Computed values

We ran DFT-PBEsol on Ag2CdSe2SnTe2 [Aem2] and found that its heat of formation is -0.16 eV/atom.
When Mo4ReS6Te4 [R3m] is calculated with rev-vdW-DF2, the heat of formation is -0.56 eV/atom.